DFT results

| Compound | Space group | Case | Theory | Formation energy [eV] |
|---|---|---|---|---|
| intermetallic Ru2NiAl2 | I4mm, No. 107 | neutral Ni antisite on the Al site (14-fold site), 25-atom supercell, elemental reference states | PET-OMat-S (machine-learned potential) | 1.4 |